Calculated properties

When a neutral Rh-site vacancy (v_Rh) in V6RhCu (Pm-3) (vs. pure elements, 32 atoms/cell) is calculated with PET-OMat-S (machine-learned potential), the formation enthalpy is 3.69 eV.
We ran r2SCAN+rVV10 on a neutral Pt-site vacancy (VPt) in PtPd2Ni5 (Pmm2) (vs. pure elements, 32 atoms/cell) (remark: doubtful: it includes the strain energy of another functional's geometry) and found that its formation enthalpy is 2.06 eV.
When a neutral Cd-site vacancy (VCd) in ordered Cd0.25Hg0.75Te (I-42m) (vs. pure elements, 32 atoms/cell) is calculated with r²SCAN (remark: doubtful), the formation enthalpy is 2.19 eV.
When a neutral O-site vacancy (VO) in BaRhBiO6 (P312) (vs. pure elements, 27 atoms/cell) is calculated with MACE-MPA-0 (machine-learned potential), the formation enthalpy is 1.24 eV.